tetragonal Nb$_{4}$N$_{3}$ (space group I4/mmm, no. 139), Ru diffusing by the vacancy mechanism, on Nb's site, paired with a vacancy of Nb / optB86b-vdW on r²SCAN geometries (remark: the same calculation in r2SCAN missed its lab check) / activation energy for diffusion with a frozen-in vacancy concentration 3.01 eV